Calculated properties

GGA-PBEsol predicts that the (11-20) surface of CsRbPtC2 (P3m1, trigonal) (8.2 Å thin film) has a calculated band gap of 0.7 eV. GGA-PBEsol gives the (11-20) surface of TaTi2O6 (P-31m, trigonal) (7.4 Å thin film) a calculated band gap of 0.0 eV. GGA-PBEsol gives the (010) surface of Cd4ZnSeTe4 (Cm, monoclinic) (4.5 Å thin film) a calculated band gap of 2.0 eV. GGA-PBEsol gives AgZnVO4 (I-4, tetragonal) a calculated band gap of 2.0 eV. HSE predicts that the (100) surface of PtAuCuIn (I-4m2, tetragonal) (8.0 Å thin film) has a calculated band gap of 0.0 eV. HISS+SOC gives K2NaSbO4 (I-4, tetragonal) a calculated band gap of 5.4 eV. rVV10 gives GaAl3N3Sb (P3m1, trigonal) a calculated band gap of 0.0 eV. HSE predicts that the (110) surface of Ta4GaB (P4/mcc) (8.5 Å film) has a calculated band gap of 0.0 eV.